| compound | case | method | remark | formation plus migration energy for long-range diffusion, from the lowest-energy site, charge state +1 [eV] |
|---|---|---|---|---|
| a-InGaZnO₄ (cooled at 3 K/ps) with interstitial H | mean over samples, Fermi level at the conduction band minimum, against ½H2 | DD-PBE0 | a learned potential made the glass; the activation energy is too high, to judge by measurements | 0.76 |